DFT results

Q: What does r²SCAN+rVV10 give for the reaction N-TaCl4* + N2H4 → N-TaCl3(NHNH2)* + HCl (co-reactant's ligand exchange; following N-H* + TaCl5 → N-TaCl4* + HCl; the grafted Ta is bonded to one N of the surface; one surface proton has also moved) on β-Si3N4(0001) with 6.0 NH2 and 6.0 NH per nm² (1.50 nm² cell)?
A: The ZPE correction to the pre-reaction adsorption energy is 0.09 eV.

Task: estimate the r²SCAN + one-dimensional multiphonon theory with HSE06 coupling result for the complex formed by an yttrium dopant on a zirconium site and a hydrogen interstitial defect in ordered Hf<sub>0.5</sub>Zr<sub>0.5</sub>O<sub>2</sub> (space group Pc) (μ<sub>tot</sub>(q = -1) = 1 μB, μ<sub>tot</sub>(q = -2) = 0 μB, q = -1 in a metastable atomic configuration) (remark: one charge is never the lowest (negative U); from an extrapolated curve; such values missed their lab check badly, and real capture can be far faster).
Answer: direct nonradiative multiphonon electron capture cross section at room temperature, initial charge state -1 6.1e-18 cm²

Task: estimate the r²SCAN+rVV10 result for a free-standing (101) film of 6 cation layers cut from tetragonal (P42/nmc) ZrO2 (indexed on a 3.6 × 3.6 × 5.2 Å cell, with 2 H2O taken up on each face per 45 Å² cell) (remark: not checked against measurements).
Answer: interlayer spacing between cation layers 1 and 2 (numbered from the surface, averaged over both faces) 3.037 angstrom, interlayer spacing between cation layers 2 and 3 (numbered from the surface, averaged over both faces) 2.980 angstrom and interlayer spacing between cation layers 3 and 4 (numbered from the surface, averaged over both faces) 2.975 angstrom

Task: estimate the r²SCAN + T-matrix and Boltzmann transport result for a lanthanum dopant on a zinc site in ZnInGaO<sub>4</sub> (space group R3m) (ordered host, defect charge +1, carrier scattering of phonons omitted, direction-averaged) (remark: this method missed its lab check on dopants that give free carriers; the defect's scattering is probably a little low; the real, disordered material conducts heat much less well).
Answer: n<sub>defect</sub> for a 50% reduction in κ<sub>L</sub> at room temperature 1.5e+20 cm^-3

Q: What does r²SCAN-D4//ωB97X-D3(BJ) give for gaseous ScEt3 (name: triethylscandium) (remark: not checked against measurements)?
A: The vertical IP is 7.37 eV, the adiabatic ionisation energy is 6.87 eV, the AEA with rearrangement upon electron attachment is 0.37 eV and the VDE (rearranged anion) is 0.80 eV.

Q: What does r²SCAN + Kubo-Greenwood on PBEsol geometries give for randomly placed Ru atoms on Ni sites in NiSi (space group Pnma) (3.1 defects per 100 lattice sites, i.e. 6% of the Ni sublattice, static lattice, directionally averaged)?
A: The residual (zero-temperature) resistivity is 30.7 μΩ cm and the specific residual resistivity of the defects ρ<sub>0</sub>/c is 9.8 μΩ cm per % of sites.

Task: estimate the HSE06 ΔSCF on r²SCAN+rVV10 geometries result for a surface Al atom (bonded to 3 N, and to P of the adsorbate; 1.7 Å below the adsorbate-free surface's top heavy atom) beside intact adsorbed PH3 on partially F-terminated AlN(0001) (three F to every four top Al atoms) (surface concentration Γ = 1.00 nm⁻²) (remark: its lab check passed, but had no case like this; the slab has an unscreened polarization field; the slab's own field lowers the top's lines by roughly 0.55 eV against the substrate's; its calibration, in a metal, may not carry over; a bond of the surface opens).
Answer: Al 2p3/2 binding energy (referenced to the vacuum level of the adsorbate-free surface, calibrated to one measured line) 80.07 eV

Task: estimate the r2SCAN result for tantalum at the coincidence-lattice interface between Mo(110) and the Si-terminated (111) face of cubic 3C-SiC (solute on an Mo site 3.1 Å from the interface, one per 0.84 nm², 6:5 cell match, 19.5° rotation, SiC strain 2.3% and 0.2%) (remark: not checked against measurements; an idealized interface, with no sites tried inside the SiC).
Answer: E<sub>seg</sub> relative to a substitutional site in bulk Mo (negative if bound) 0.10 eV